DFT results

Within r²SCAN, the (11-1) surface of SrP2 (P21/c) (ending in P over P, Sr and P) is found to have a shift of the outer P atoms toward the vacuum, relative to the slab midplane of -0.05 angstrom.

The (001) face of LiPd2Tl (I4/mmm) (top layer half a layer of LiTl, then 2 Pd) was studied in r²SCAN, where its shift of the outer Li atoms toward the vacuum, relative to the slab midplane equals -0.21 angstrom and its shift of the outer Tl atoms toward the vacuum, relative to the slab midplane equals -0.23 angstrom.